Simulation summary

r²SCAN+rVV10 run on Ru(0001) (clean), band of the in-plane vibration of H bonded to three Ru (the 2nd highest in wavenumber of 3 such; one mode per cell) at the reacting site after the step SiH2Cl* → SiH2* + Cl* (earlier: SiH2Cl2 dissociates at its bond to Cl), 1.0 nm² cell (remark: such values missed their lab check in r2SCAN+rVV10; two H had left the Si atom beforehand, which the equation doesn't show; the product may have lower forms) finished: harmonic vibrational wavenumber ν̃ = 863 cm⁻¹, harmonic frequency ω of the deuterated analog (D for H) = 610 cm⁻¹
rev-vdW-DF2 run on hydroxyl-terminated monoclinic HfO₂(1̄11) with 2.3 terminal and 2.3 bridged OH per nm², band of the Hf-O stretch of OH bonded to two Hf (mixed with the bend of OH bonded to two Hf; the higher in wavenumber of 2 such; one mode per cell) at the reacting site before the step O-H* + O-Hf(OH)3* → (O)2Hf(OH)2* + H2O (earlier: HfCl4 binds at O-H and loses Cl as HCl, then H2O replaces the grafted group's Cl with OH, releasing HCl (three times)), 1.3 nm² cell (remark: such values missed their lab check in r2SCAN+rVV10; less sure, as it couples to atoms that were held) finished: harmonic vibrational wavenumber ν̃ = 496 cm⁻¹
r²SCAN+rVV10 run on Ir(111) (clean), band of the antisymmetric C-H stretch of CH3 bonded to Ir (2 modes per cell) at the reacting site before the step Me* + H* → CH4 (earlier: CH4 dissociates at a bond to H), 1.0 nm² cell (remark: such values missed their lab check in r2SCAN+rVV10) finished: intensity-weighted mean harmonic frequency = 3107 cm⁻¹, anharmonicity-corrected wavenumber (Morse model) = 2975 cm⁻¹, harmonic frequency ω of the deuterated analog (D for H) = 2303 cm⁻¹
GGA-PBEsol run on amorphous SiO₂ bearing 2.1 O-bound trimethylsilyl (TMS) groups and 2.1 OH per square nanometer, band of the antisymmetric Si-C stretch of CH3 bonded to Si (mixed with the rock of CH3 bonded to Si; 5 modes per cell), 1.5 nm² cell (remark: such values missed their lab check in r2SCAN+rVV10; one small patch, and a learned potential made the glass; less sure, as it couples to atoms that were held) finished: intensity-weighted mean harmonic frequency = 668 cm⁻¹
rev-vdW-DF2 run on uncovered GaAs(110), band of the Mo-Cl stretch of Cl bonded to Mo (one mode per cell) at the reacting site after the step MoO2Cl2 → MoO2Cl* + Cl*, 1.4 nm² cell (remark: the product may have lower forms) finished: harmonic vibrational wavenumber ν̃ = 434 cm⁻¹
r²SCAN run on 3C-carborundum (F4̄3m, No. 216), B substitutional on C adjacent to interstitial H (B_{C}–Hᵢ), 3C polytype, charge 0, C2v symmetry, local vibrational mode: the highest of 3, mainly a stretch of B-H finished: ω_harm = 2584 cm⁻¹, harmonic vibrational frequency of the deuterated defect (H → D) = 1903 cm⁻¹, harmonic LVM frequency for ¹⁰B instead of ¹¹B at the defect B site = 2594 cm⁻¹
rev-vdW-DF2 run on otherwise H-covered Si(110), band of the symmetric C-H stretch of CH3 bonded to Ga (mixed with the symmetric C-H stretch of CH3 bonded to Si; 2 modes per cell) at the reacting site after the step Ga(CH3)3(g) → Ga(CH3)2* + CH3* (at two bonded surface atoms (bare Si and bare Si)), 1.3 nm² cell (remark: the product may have lower forms) finished: intensity-weighted mean harmonic frequency = 2937 cm⁻¹
PBEsol at r²SCAN's lattice run on wurtzite GaN (P63mc), Li on Ga's site next to Sn on Ga's site, charge -1, Cs symmetry, local vibrational mode: the highest of 9, mostly of atoms other than the defect's Li (remark: may lie within the host's longitudinal optical band) finished: ω_harm = 739 cm⁻¹
r²SCAN run on beta-gallia (C2/m, No. 12), Si substitutional on Ga adjacent to a Ti substitutional on Ga (Si_{Ga}–Ti_{Ga}), charge +1, at a 4-fold site of Ga and a 6-fold site of Ga, Cs symmetry, local vibrational mode: the 4th highest of 4, mostly of atoms other than the defect's Si (remark: its lab check passed, but had no case like this; may lie within the host's longitudinal optical band) finished: ω_harm = 831 cm⁻¹, harmonic wavenumber for ²⁸Si → ³⁰Si isotopic substitution at the Si atom of the defect = 830 cm⁻¹
r²SCAN+rVV10 run on β-Si3N4(0001) with 6.0 NH2 and 6.0 NH per nm², band of the antisymmetric N-H stretch of NH2 bonded to Si (one mode per cell) at the reacting site after the step Ru(dmbd)(CO)3 → Ru(dmbd)(CO)2* + CO (dmbd = 2,3-dimethylbutadiene), 1.5 nm² cell (remark: such values missed their lab check in r2SCAN+rVV10; the product may have lower forms) finished: harmonic vibrational wavenumber ν̃ = 3562 cm⁻¹, anharmonicity-corrected wavenumber (Morse model) = 3404 cm⁻¹, harmonic frequency ω of the deuterated analog (D for H) = 2623 cm⁻¹
RPBE run on 2H-MoS2 (P63/mmc), Cl on S's site next to interstitial H, 2H polytype, at the measured lattice, charge -1, Cs symmetry, local vibrational mode: the 3rd highest of 4 finished: harmonic mode frequency ω (72-site supercell, Brillouin zone sampled at one point) = 767 cm⁻¹
PBEsol at r²SCAN's lattice run on 2H-aluminium nitride, B substitutional on Al adjacent to an O substitutional on N (B_{Al}–O_{N}), charge -1, C1 but nearly Cs symmetry, local vibrational mode: the only one, in a phonon gap (remark: its lab check passed, but had no case like this) finished: ω_harm = 607 cm⁻¹
HSE06 at r²SCAN's lattice run on CaF2 (Fm-3m), vacancy of Ca next to interstitial F, charge -1, C3v symmetry, local vibrational mode: the only one, mainly a stretch of F-F (remark: the structure may be metastable in r2SCAN) finished: ω_harm = 1080 cm⁻¹
r²SCAN+rVV10 run on hydroxylated α-Al2O3(0001), with 15.3 bridging OH per nm², loss peak (mostly the O-H stretch of hydrogen-bonded OH bonded to two Al) in the infrared difference spectrum (after less before, reacting groups only, field normal to the surface, 20 cm-1 line width) of the step O-SiMe3* + Al2Me6 → O-Al2Me5* + SiMe4 (earlier: SiMe3(NMe2) binds at O-H and loses NMe2 as HNMe2), 1.4 nm² cell (remark: such values missed their lab check in r2SCAN+rVV10; the product may have lower forms) finished: harmonic vibrational wavenumber ν̃ = 3861 cm⁻¹
HSE06 at r²SCAN's lattice run on zinc-blende InP (F-43m), Mg on In's site next to P on In's site, charge -1, C1 symmetry, local vibrational mode: the 3rd highest of 14 found about its light atoms (remark: further local modes may be missing) finished: harmonic mode frequency ω (64-site supercell, Brillouin zone sampled at one point) = 372 cm⁻¹
r²SCAN+rVV10 run on bare MgO(100), gain peak (mostly the rock of CH3 bonded to N; the higher in wavenumber of 2 such) in the infrared difference spectrum (after less before, reacting groups only, field normal to the surface, 20 cm-1 line width) of the step SiMe3(NMe2) → SiMe3* + NMe2*, 1.4 nm² cell (remark: such values missed their lab check in r2SCAN+rVV10; the product may have lower forms) finished: harmonic vibrational wavenumber ν̃ = 1228 cm⁻¹
RPBE run on diamond-cubic Ge (Fd-3m), B on Ge's site next to N on Ge's site, at the measured lattice, charge 0, C3v symmetry, local vibrational mode: the 2nd highest of 3, 2-fold degenerate finished: harmonic mode frequency ω (64-site supercell, Brillouin zone sampled at one point) = 538 cm⁻¹
r²SCAN+rVV10 run on W(110) (clean), band of the umbrella of CH3 bonded to C (the higher in wavenumber of 2 such; one mode per cell) at the reacting site after the step Ru(dmbd)(CO)3 → Ru(dmbd)(CO)2* + CO* (dmbd = 2,3-dimethylbutadiene), 1.1 nm² cell (remark: such values missed their lab check in r2SCAN+rVV10; the product may have lower forms) finished: harmonic vibrational wavenumber ν̃ = 1392 cm⁻¹
r²SCAN+rVV10 run on H/Si₀.₅Ge₀.₅(100)-(2×1) with two H per dimer (one on each atom), band of the bend of SiH bonded to three Ge (2 modes per cell) at the reacting site before the step Si-H* + Hf(NEtMe)4 → Si-Hf(NEtMe)3* + HNEtMe, 1.2 nm² cell (remark: one random arrangement of the alloy) finished: intensity-weighted mean harmonic frequency = 610 cm⁻¹, harmonic frequency ω of the deuterated analog (D for H) = 454 cm⁻¹
HSE06 at r²SCAN's lattice run on ZrSiO4 (I41/amd), P on Si's site next to a vacancy of Si, charge 0, Cs symmetry, local vibrational mode: the 2nd highest of 2 (remark: its lab check passed, but had no case like this; may lie within the host's longitudinal optical band) finished: ω_harm = 1129 cm⁻¹
r²SCAN+rVV10 run on hydroxylated wurtzite ZnO(0001) surface at a bridging OH coverage of 5.6 nm⁻², band of the O-H stretch of weakly hydrogen-bonded OH bonded to three Zn (one mode per cell) at the reacting site after the step O-H* + MoO2Cl2 → O-MoO2Cl* + HCl, 1.1 nm² cell (remark: such values missed their lab check in r2SCAN+rVV10; the slab has an unscreened polarization field; the product may have lower forms) finished: harmonic vibrational wavenumber ν̃ = 3787 cm⁻¹, harmonic frequency ω of the deuterated analog (D for H) = 2758 cm⁻¹
rev-vdW-DF2 run on Mo(110) (clean), band of the rock of CH3 bonded to Ga (the lower in wavenumber of 2 such; one mode per cell) at the reacting site after the step GaMe3 → GaMe2* + Me*, 1.1 nm² cell (remark: such values missed their lab check in r2SCAN+rVV10; the product may have lower forms) finished: harmonic vibrational wavenumber ν̃ = 674 cm⁻¹
GGA-PBEsol run on 2H-tungsten(IV) sulfide (P6₃/mmc, No. 194), Mo substitutional on W adjacent to interstitial H (Mo_{W}–Hᵢ), 2H polytype, at the measured lattice, charge 0, Cs symmetry, local vibrational mode: the highest of 4, mainly a stretch of S-H (remark: rough, as the stretch pulls hard on its neighbours) finished: ω_harm = 1715 cm⁻¹
rev-vdW-DF2 run on hydroxylated bixbyite In2O3(111), with 3.4 bridging OH per nm², band of the bend of OH bonded to Hf and In (mixed with the Hf-O stretch of OH bonded to Hf and In; the lower in wavenumber of 2 such; one mode per cell) at the reacting site after the step O-H* + HfCl4 → O-HfCl3* + HCl, 1.8 nm² cell (remark: such values missed their lab check in r2SCAN+rVV10; noisy force constants; the product may have lower forms) finished: harmonic vibrational wavenumber ν̃ = 497 cm⁻¹
r²SCAN+rVV10 run on amorphous InGaZnO₄ with 6.9 OH/nm², band of the bend of OH bonded to Ga and In (the 2nd highest in wavenumber of 3 such; one mode per cell) at the reacting site before the step O-H* + AlMe3 → O-AlMe2* + CH4, 1.2 nm² cell (remark: such values missed their lab check in r2SCAN+rVV10; one small patch, and a learned potential made the glass) finished: harmonic vibrational wavenumber ν̃ = 948 cm⁻¹, harmonic frequency ω of the deuterated analog (D for H) = 715 cm⁻¹
HSE06 at r²SCAN's lattice run on A-lanthanum(III) oxide, O vacancy defect adjacent to interstitial H (Vac_{O}–Hᵢ), charge +1, at a 6-fold site of O, D3d symmetry, local vibrational mode: the 2nd highest of 2, 2-fold degenerate (remark: the H fills the vacancy) finished: harmonic mode frequency ω (70-site supercell, Brillouin zone sampled at one point) = 734 cm⁻¹